DFT results

Task: estimate the DFT (r2SCAN) result for V_O× in monoclinic CuPdP2O7 [C2/c, monoclinic] (Wyckoff position 8f (0.12, 0.16, 0.4), in the O-rich limit).
Answer: formation energy 3.34 eV

Task: estimate the hybrid DFT (HSE06) result for a (152)-oriented surface of orthorhombic CdZn4Te4Se [Imm2, orthorhombic] (terminated by Zn4Te4 over CdSe, from the bulk band edges).
Answer: electron affinity 3.66 eV